Calculations on Ra2Cd6As5 (space group R-3m) with r2SCAN+rVV10 yield a total magnetic moment per atom of 0.00 Bohr magnetons per atom.

With PET-OMat, anharmonic (SCPH) (on a structure that the potential relaxed and DFT didn't), we obtain for ThCs₂I₆ (space group Fm3̄m) (temperature: 300) a MLIP-based SCPH lowest static phonon frequency of the superlattice at 300 K of -7 1/cm, a static ω of the softest cell-doubling phonon (T = 300 K, SCPH, ML potential) of -6 1/cm, a lattice anharmonicity σ from SCPH calculations at 300 K with a machine-learned force field of 0.42 and a vibrational free energy at 300 K from SCPH with a machine-learned potential of -127.2 meV per atom.